Compound  Symmetry  System  Functional  Remark  Result
scheelite lutetium niobate  I4_1/a  -  MS1  -  hole effective mass (harmonic mean over directions) 2.075 m0
monoclinic LaGa3Al4O12  Cm  -  r2SCAN meta-GGA  -  hole effective mass (harmonic mean over directions) 3.201 m0
tetragonal silver tetrabromomercurate  I-4  -  SCAN+rVV10  -  hole effective mass (harmonic mean over directions) 0.688 m0
monoclinic RbZnI3  C2/m  -  GGA-PBEsol  -  hole effective mass (harmonic mean over directions) 0.743 m0; Voigt–Reuss–Hill shear modulus 4.27 GPa; VRH Young's modulus 11.00 GPa; Poisson's ratio (Voigt–Reuss–Hill average) 0.289; polycrystalline P-wave velocity 1.818 km/s
monoclinic WMoSSe3  Pm  2D form, 2 layers  r2SCAN+D3(BJ)  -  hole effective mass (harmonic mean over directions) 1.229 m0
KAgReBr5Cl  P1  -  r2SCAN meta-GGA  doubtful  hole effective mass (harmonic mean over directions) 3.001 m0
monoclinic TeSe5  C2  -  GGA-PBEsol  doubtful: the gap is so narrow that the bands may be inverted  hole effective mass (harmonic mean over directions) 0.170 m0
triclinic W2OsTe4  P-1  -  GGA-PBEsol  doubtful: the gap is so narrow that the bands may be inverted  hole effective mass (harmonic mean over directions) 0.610 m0